TlMgSbBr6 [P312, no. 149], 0.5 GPa / DFT-HSE06 / ΔV/V: -3.421 %